Calculated properties

IrF6 adsorbed on Ir(211) with an O precoverage of 7.3 nm⁻², 1.09 nm² surface supercell | r2SCAN+rVV10//rev-vdW-DF2 (remark: the same calculation in rev-vdW-DF2 missed its lab check on clean surfaces; the layer rearranges into a higher form than its reference, and a lower one may exist) | adsorbate binding energy (negative = attractive): -2.32 eV